crystal; symmetry; case; theory; density of states N(E) averaged over approximately E_F ± 0.4 eV [states/eV per atom]
AuBiOS; Cmme; -; optB86b-vdW; 0.048
In3GaP2Sb2; R3m; Si-on-Ga substitution, site fraction 1/4; LDA; 0.144